Within r²SCAN, IrNiCo (Imm2) is found to have a σ_abs/V for a small spherical nanoparticle in water at λ = 400–700 nm of 10 μm²/μm³ and a σ_abs/V for a small spherical nanoparticle in water at λ = 700–1350 nm of 2.9 μm²/μm³.

Pt2Cu5Zn (Pbam) was studied in r²SCAN, where its σ_abs/V for a small spherical nanoparticle in water at λ = 400–700 nm equals 18 μm²/μm³ and its σ_abs/V for a small spherical nanoparticle in water at λ = 700–1350 nm equals 3.4 μm²/μm³.

Within r²SCAN, InCrHf2 (P4/mmm) is found to have a σ_abs/V for a small spherical nanoparticle in water at λ = 400–700 nm of 8.0 μm²/μm³ and a σ_abs/V for a small spherical nanoparticle in water at λ = 700–1350 nm of 4.0 μm²/μm³.

Within r²SCAN, Al5RhRu4 (P4/mmm) is found to have a σ_abs/V for a small spherical nanoparticle in water at λ = 400–700 nm of 24 μm²/μm³ and a σ_abs/V for a small spherical nanoparticle in water at λ = 700–1350 nm of 6.0 μm²/μm³.

NiGe (P63/mmc) was studied in r²SCAN, where its σ_abs/V for a small spherical nanoparticle in water at λ = 400–700 nm equals 18 μm²/μm³ and its σ_abs/V for a small spherical nanoparticle in water at λ = 700–1350 nm equals 5.9 μm²/μm³.

Within r²SCAN, SnZn2AgSr (Imm2) is found to have a σ_abs/V for a small spherical nanoparticle in water at λ = 400–700 nm of 19 μm²/μm³ and a σ_abs/V for a small spherical nanoparticle in water at λ = 700–1350 nm of 6.3 μm²/μm³.

Within r²SCAN, HfRhAl (Pnma) is found to have a σ_abs/V for a small spherical nanoparticle in water at λ = 400–700 nm of 14 μm²/μm³ and a σ_abs/V for a small spherical nanoparticle in water at λ = 700–1350 nm of 4.1 μm²/μm³.

Within r²SCAN, Zn8Pt3Ba3 (Immm) is found to have a σ_abs/V for a small spherical nanoparticle in water at λ = 400–700 nm of 24 μm²/μm³ and a σ_abs/V for a small spherical nanoparticle in water at λ = 700–1350 nm of 6.3 μm²/μm³.

TiAsTe4 (C2/m) was studied in r2SCAN+rVV10, where its σ_abs/V for a small spherical nanoparticle in water at λ = 400–700 nm equals 12 μm²/μm³ and its σ_abs/V for a small spherical nanoparticle in water at λ = 700–1350 nm equals 5.3 μm²/μm³.

Within r²SCAN, Ru2FeV (Fm-3m) is found to have a σ_abs/V for a small spherical nanoparticle in water at λ = 400–700 nm of 6.5 μm²/μm³ and a σ_abs/V for a small spherical nanoparticle in water at λ = 700–1350 nm of 2.4 μm²/μm³.

Within r²SCAN, SnZr3O (Cmcm) is found to have a σ_abs/V for a small spherical nanoparticle in water at λ = 400–700 nm of 16 μm²/μm³ and a σ_abs/V for a small spherical nanoparticle in water at λ = 700–1350 nm of 5.8 μm²/μm³.

Al3RuY10 (P63/mmc) was studied in r²SCAN, where its σ_abs/V for a small spherical nanoparticle in water at λ = 400–700 nm equals 17 μm²/μm³ and its σ_abs/V for a small spherical nanoparticle in water at λ = 700–1350 nm equals 5.6 μm²/μm³.

Within r²SCAN, Ni2Co3 (P4/mmm) is found to have a σ_abs/V for a small spherical nanoparticle in water at λ = 400–700 nm of 13 μm²/μm³ and a σ_abs/V for a small spherical nanoparticle in water at λ = 700–1350 nm of 3.8 μm²/μm³.

Zn3CuRu (Cmcm) was studied in r²SCAN, where its σ_abs/V for a small spherical nanoparticle in water at λ = 400–700 nm equals 17 μm²/μm³ and its σ_abs/V for a small spherical nanoparticle in water at λ = 700–1350 nm equals 6.0 μm²/μm³.

Within r²SCAN, LaMg2Si2 (I4/mmm) is found to have a σ_abs/V for a small spherical nanoparticle in water at λ = 400–700 nm of 15 μm²/μm³ and a σ_abs/V for a small spherical nanoparticle in water at λ = 700–1350 nm of 5.9 μm²/μm³.

Within r²SCAN, Bi2Zr5 (C2/c) is found to have a σ_abs/V for a small spherical nanoparticle in water at λ = 400–700 nm of 12 μm²/μm³ and a σ_abs/V for a small spherical nanoparticle in water at λ = 700–1350 nm of 4.7 μm²/μm³.

Within r²SCAN, InMgCa (P4/nmm) is found to have a σ_abs/V for a small spherical nanoparticle in water at λ = 400–700 nm of 24 μm²/μm³ and a σ_abs/V for a small spherical nanoparticle in water at λ = 700–1350 nm of 5.2 μm²/μm³.

Within r²SCAN, RuGdC2 (Cmcm) is found to have a σ_abs/V for a small spherical nanoparticle in water at λ = 400–700 nm of 12 μm²/μm³ and a σ_abs/V for a small spherical nanoparticle in water at λ = 700–1350 nm of 5.3 μm²/μm³.

Within r²SCAN, In7Pt2Y (I4/mmm) is found to have a σ_abs/V for a small spherical nanoparticle in water at λ = 400–700 nm of 14 μm²/μm³ and a σ_abs/V for a small spherical nanoparticle in water at λ = 700–1350 nm of 4.4 μm²/μm³.

Within r²SCAN, Ca2Mg3Ag (P63/mmc) is found to have a σ_abs/V for a small spherical nanoparticle in water at λ = 400–700 nm of 37 μm²/μm³ and a σ_abs/V for a small spherical nanoparticle in water at λ = 700–1350 nm of 3.0 μm²/μm³.

Within r²SCAN, AgZr2Y (P4mm) is found to have a σ_abs/V for a small spherical nanoparticle in water at λ = 400–700 nm of 18 μm²/μm³ and a σ_abs/V for a small spherical nanoparticle in water at λ = 700–1350 nm of 4.0 μm²/μm³.

ZnRh2Ti3 (P4/mmm) was studied in r²SCAN, where its σ_abs/V for a small spherical nanoparticle in water at λ = 400–700 nm equals 15 μm²/μm³ and its σ_abs/V for a small spherical nanoparticle in water at λ = 700–1350 nm equals 5.5 μm²/μm³.

Within r²SCAN, ZnRuZr6 (I4/mmm) is found to have a σ_abs/V for a small spherical nanoparticle in water at λ = 400–700 nm of 14 μm²/μm³ and a σ_abs/V for a small spherical nanoparticle in water at λ = 700–1350 nm of 3.9 μm²/μm³.

In3AgSr4 (P4/mmm) was studied in r²SCAN, where its σ_abs/V for a small spherical nanoparticle in water at λ = 400–700 nm equals 33 μm²/μm³ and its σ_abs/V for a small spherical nanoparticle in water at λ = 700–1350 nm equals 6.5 μm²/μm³.